Formula; Space group; Theory; Remark; Top optical phonon [cm-1]
LaBiAl2O6; P4/mmm, No. 123; SevenNet-0 (machine-learned potential); without LO-TO splitting; 680
Sn2HfZrO6; P4mm, No. 99; SevenNet-0 (machine-learned potential); without LO-TO splitting; 719